CuGaTe<sub>2</sub> (Cm); HSE; electronic density of states near the Fermi level (within about 0.4 eV): 0.075 states/eV per atom